Computed values

rev-vdW-DF2 predicts that the band of the skeletal bend at C bonded to three C and Ru (the 3rd highest in wavenumber of 4 such; 2 modes per cell) at the reacting site after the step O-H* + Ru(EtCp)(dmpd) → O-Ru(dmpd)* + EtCpH (dmpd = 2,4-dimethylpentadienyl) on (101)-oriented alpha-cristobalite SiO₂ with 4.9 Q3 Si-OH surface sites per nm² (1.6 nm² surface cell) (remark: such values missed their lab check in r2SCAN+rVV10; the product may have lower forms) has an intensity-weighted average harmonic wavenumber of 530 cm-1. DFT-r2SCAN predicts that an As dangling bond (backed by two Ga and one As) with added OH near the interface of Al2O3 on As-terminated GaAs(001) (1.2 Å from interface 2 on the GaAs side, bottom As-terminated GaAs(001) surface in contact with Al₂O₃) (remark: one site in one model; one charge is only metastable; a lower structure may be missing; the passivant also bonds to other atoms; a nearby site is lower; a lower state of another sort isn't counted; the same calculation in HSE06 missed its lab check) has a 0/-1 trap level above the GaAs valence band edge of 0.95 eV.